We ran r²SCAN on SrIr2In2 in I4/mmm and found that its electrical resistivity at 300 K is 17.0 uOhm cm.
When tetragonal Mg-Nb-Ag compound Mg2NbAg3 in P4/mmm (at the lattice parameters of Mg2NbPd3) is calculated with r²SCAN, the electrical resistivity at 300 K is 8.7 uOhm cm.